Computed values

| crystal | case | functional | remark | result |
|---|---|---|---|---|
| the reaction Ru(CH2CHCH2)2(cod)* → Ru(CH2CHCH2)(CH2CHCH)(cod)* + H* on Ru(0001) precovered with 7.5 NH per nm² | 1.59 nm² cell, cod: 1,5-cyclooctadiene | optB88-vdW//rev-vdW-DF2 | the same calculation in rev-vdW-DF2 missed its lab check on clean surfaces' barriers; the layer has a lower arrangement that the search missed | activation barrier from the adsorbed reactant 0.45 eV |
| CO2* → CO* + O* on Rh(211) at a CO precoverage of 9.4 nm⁻² | surface cell area 1.07 nm² | rev-vdW-DF2 | this method missed its lab check on clean surfaces' barriers | activation barrier from the adsorbed reactant 1.32 eV; reverse activation barrier from the separately adsorbed products 0.98 eV; energy of the transition state relative to the gas-phase reactant 1.13 eV |